DFT results

[r2SCAN ΔSCF on r2SCAN+rVV10 geometries] α-cristobalite SiO2(101) with 4.9 single silanols per nm², C atom (in C7H5O2Ru; bonded to H, 2 C and Ru; one of 5 alike) of the adsorbed product of the step O-H* + RuCpEt(CO)2 → O-Ru(C5H5)(CO)2* + C2H6, coverage 0.61 per nm² (remark: not checked against measurements; the product may have lower forms): core-level C 1s binding-energy shift (relative to C bonded to H, 2 C and Ru in gaseous RuCpEt(CO)2) = 0.62 eV
[r2SCAN ΔSCF on HSE06 geometries] SiO2 on the polar faces of 4H-SiC, C atom (bonded to 1 C at 1.37 Å and 2 Si at 1.78 Å; bonded to the added C; 5.9 Å into the 4H-SiC from the interface at the Si face (0001) of 4H-SiC) at interstitial C (charge 0; spin moment 2 μB; 6.8 Å into the 4H-SiC from the interface at the Si face (0001) of 4H-SiC) in a stack (remark: atoms' shifts narrowly missed their lab check; one small model of the interface; the mean of any spin-split line): ΔBE(C 1s) vs. the interior average of defect-free 4H-SiC = -0.33 eV
[PBEsol ΔSCF on r2SCAN+rVV10 geometries] adsorbate-free Ta(110), C atom (in C6H18HfN3; bonded to 3 H and N; C-N 1.44 Å) of the adsorbed product of the step Hf(NMe2)4 → Hf(NMe2)3* + NMe2*, θ = 0.81 nm⁻² (remark: not checked against measurements; the product may have lower forms; the hole is probably overscreened in this small cell; a charge-transfer final state, so the main line may lie higher): core-level C 1s binding-energy shift (relative to C bonded to 3 H and N in gaseous Hf(NMe2)4, a mean over 8 such atoms, after adding the adsorbate-free surface's work function) = -0.30 eV
[r2SCAN ΔSCF on r2SCAN+rVV10 geometries] bare (1-102) surface of α-Al2O3, C atom (in C5H7O2; bonded to 3 H and C; one of 2 alike) of reacted acetylacetone (enol) (split into C5H7O2 (on Al) and H (on O)), θ = 0.82 nm⁻² (remark: not checked against measurements; other products may be lower): carbon 1s core-level shift relative to C bonded to 3 H and C in acetylacetone vapour, averaged over 2 such atoms = -0.62 eV, initial-state part of the C 1s shift (relative to C bonded to 3 H and C in gaseous Hacac, a mean over 2 such atoms) = 0.27 eV, final-state (screening) part of the C 1s shift (relative to C bonded to 3 H and C in gaseous Hacac, a mean over 2 such atoms) = -0.89 eV
[r2SCAN ΔSCF on r2SCAN+rVV10 geometries] H/Ru(0001) (1 ML, fcc hollow), C atom (bonded to 3 H and N; one of 8 alike) of intact adsorbed Hf(NMe2)4, θ = 0.99 nm⁻² (remark: not checked against measurements; partly dissociated, with a bond stretched by over 18%; a bond of the surface opens): core-level C 1s binding-energy shift (relative to C bonded to 3 H and N in gaseous Hf(NMe2)4, a mean over 8 such atoms, after adding the adsorbate-free surface's work function) = -0.63 eV, initial-state part of the C 1s shift (relative to C bonded to 3 H and N in gaseous Hf(NMe2)4, a mean over 8 such atoms, after adding the adsorbate-free surface's work function) = 1.02 eV, final-state (screening) part of the C 1s shift (relative to C bonded to 3 H and N in gaseous Hf(NMe2)4, a mean over 8 such atoms, after adding the adsorbate-free surface's work function) = -1.65 eV
[PBEsol ΔSCF on r2SCAN geometries] monoclinic ZrO2 (P21/c), C–C complex (C_O–C_O), charge 0, on the O site with 4 Zr at 2.15 to 2.27 Å and the O site with 3 Zr at 2.05 to 2.16 Å, atom: C with 1 C at 1.37 Å and 3 Zr at 2.19 to 2.42 Å, part of the defect (remark: such values missed their lab check; less sure, as charge may have moved towards the hole): C 1s core-level binding energy shift relative to interstitial C in charge state +4 = -8.39 eV
[PBEsol ΔSCF on r2SCAN+rVV10 geometries] fluorinated hexagonal (wurtzite) ZnO(10-10) with a surface F density of 11.9 nm⁻², C atom (in C5H7O2; bonded to 3 H and C; one of 2 alike) of reacted acetylacetone (enol) (split into C5H7O2 (on Zn) and H (on O)), θ = 0.75 nm⁻² (remark: not checked against measurements; the surface is metastable, as it has a lower form; other products may be lower): carbon 1s core-level shift relative to C bonded to 3 H and C in acetylacetone vapour, averaged over 2 such atoms = -0.27 eV
[RPBE ΔSCF on r2SCAN+rVV10 geometries] Mo(110)-(2×1)-O (θ = 1/2, 3-fold hollow sites), C atom (in C3H8N; bonded to 3 H and C) of reacted Hf(NEtMe)4 (split into C9H24HfN3 (on Mo and O) and C3H8N (on Mo)), θ = 0.55 nm⁻² (remark: not checked against measurements; other products may be lower): core-level C 1s binding-energy shift (relative to C bonded to 3 H and C in gaseous Hf(NEtMe)4, after adding the adsorbate-free surface's work function) = -0.39 eV